Computed values

Within harmonic transition-state theory on r²SCAN+rVV10//rev-vdW-DF2, the surface reaction HCl* + O* → OH* + Cl* on the Al-terminated Al3Ti(110) surface (remark: the same calculation in rev-vdW-DF2 missed its lab check on barriers; no saddle was found on the path) is found to have a log10 of the backward rate constant in s⁻¹ (300 °C, per site at unit coverages) of 8.9. Within harmonic transition-state theory on RPBE//rev-vdW-DF2, the reaction Ru(dmbd)(CO)3* → Ru(dmbd)(CO)2* + CO* on Ru(0001) (dmbd: 2,3-dimethylbutadiene) is found to have a log10 of the backward rate constant in s⁻¹ (300 °C, per site at unit coverages) of 3.6 and a log10 of the reaction probability per collision from the gas (300 °C) of -0.1. Within harmonic transition-state theory on r²SCAN+rVV10//rev-vdW-DF2, the surface reaction Mo((CH3)3CN)2(ads) → Mo((CH3)3CN)(ads) + (CH3)3CN(ads) on Mo(110) (remark: the same calculation in rev-vdW-DF2 missed its lab check on barriers; a bond is so stretched that an adsorbate may be little more than its pieces; a ligand is bound by another atom than usual; the saddle is mainly another motion than the bond's breaking) is found to have a log10 of the backward rate constant in s⁻¹ (300 °C, per site at unit coverages) of 5.5. Within harmonic transition-state theory on RPBE//rev-vdW-DF2, cleavage of iodine from surface-bound SiClI3, with SiClI2 and I both staying adsorbed, on tetragonal MoSi2(112) terminated by silicon (remark: the saddle is mainly another motion than the bond's breaking; further bonds break past the saddle) is found to have a log10 of the backward rate constant in s⁻¹ (300 °C, per site at unit coverages) of 8.3 and a log10 of the reaction probability per collision from the gas (300 °C) of -0.2. Within harmonic transition-state theory on optB88-vdW//rev-vdW-DF2, dissociation of adsorbed cyclo[CH(SiH2)CHCHCHCH] into adsorbed Cp and adsorbed SiH2 on Si-terminated C54-TiSi2(111) (remark: the same calculation in rev-vdW-DF2 missed its lab check on barriers; the surface itself rearranges) is found to have a log10 of the backward rate constant in s⁻¹ (300 °C, per site at unit coverages) of 5.3. Within harmonic transition-state theory on r²SCAN+rVV10//rev-vdW-DF2, SiI3N(CH3)2(ads) → N(CH3)2(ads) + SiI3(ads) on Mo3Si(110) with Si termination (remark: the same calculation in rev-vdW-DF2 missed its lab check on barriers) is found to have a log10 of the backward rate constant in s⁻¹ (300 °C, per site at unit coverages) of -1.3 and a log10 of the reaction probability per collision from the gas (300 °C) of 0.0. H2O* + O* → 2 OH* on the Rh(111) surface was studied in harmonic transition-state theory on rev-vdW-DF2 (remark: this method missed its lab check on barriers), where its log10 of the backward rate constant in s⁻¹ (300 °C, per site at unit coverages) equals 12.1. the elementary step Mo(NH2)I* → Mo(HI)(NH)* on β-Mo2N(001) with Mo/N termination was studied in harmonic transition-state theory on RPBE//rev-vdW-DF2 (remark: a lower path, on which other bonds change too, may exist; the barrier may be too low, as DFT didn't follow the whole path), where its log10 of the backward rate constant in s⁻¹ (300 °C) equals 5.6. Within harmonic transition-state theory on RPBE//rev-vdW-DF2, the reaction C2H6* → 2 CH3* on Al/Ni-terminated NiAl(110) (remark: the surface itself rearranges) is found to have a log10 of the backward rate constant in s⁻¹ (300 °C, per site at unit coverages) of -0.2 and a log10 of the reaction probability per collision from the gas (300 °C) of -29.8. the reaction Ti(C2H5)F3* + H* → TiF3* + C2H6* on Al-terminated γ-TiAl(110) was studied in harmonic transition-state theory on r²SCAN+rVV10//rev-vdW-DF2 (remark: the same calculation in rev-vdW-DF2 missed its lab check on barriers; the energy of spin polarization is rev-vdW-DF2's; a much lower path may exist; the slab's lower magnetic state isn't used), where its log10 of the backward rate constant in s⁻¹ (300 °C, per site at unit coverages) equals 6.3. Within harmonic transition-state theory on rev-vdW-DF2, the bond scission of adsorbed CoH(PF3) that gives Co(PF3)* and H* on cobalt (0001) (remark: this method missed its lab check on barriers; a bond is so stretched that an adsorbate may be little more than its pieces; a ligand is bound by another atom than usual) is found to have a log10 of the backward rate constant in s⁻¹ (300 °C, per site at unit coverages) of 11.5. Within harmonic transition-state theory on r²SCAN+rVV10//rev-vdW-DF2, the reaction CH3C(CH3)NC* → CH3C(CH2)NC* + H* on Ni/Si-terminated NiSi(111) precovered with 13.0 Si per nm² (1.16 nm² cell) (remark: the same calculation in rev-vdW-DF2 missed its lab check on clean surfaces' barriers; the surface itself rearranges) is found to have a log10 of the backward rate constant in s⁻¹ (300 °C, per site at unit coverages) of 3.9. the reaction Al(CH3CH(CH2)CH3)3F* → Al(CH3CH(CH2)CH3)3* + F* on Al/Ir-terminated IrAl(110) was studied in harmonic transition-state theory on RPBE//rev-vdW-DF2 (remark: the barrier may be far too high, as the path may not begin at the reactant's lowest pose), where its log10 of the backward rate constant in s⁻¹ (300 °C, per site at unit coverages) equals 6.4. Within harmonic transition-state theory on RPBE//rev-vdW-DF2, the bond scission of adsorbed SiH2F2 that gives SiHF2* and H* on iridium (211) (remark: it probably has a faster way to split; the saddle is mainly another motion than the bond's breaking) is found to have a log10 of the backward rate constant in s⁻¹ (300 °C, per site at unit coverages) of -1.9 and a log10 of the reaction probability per collision from the gas (300 °C) of -4.4.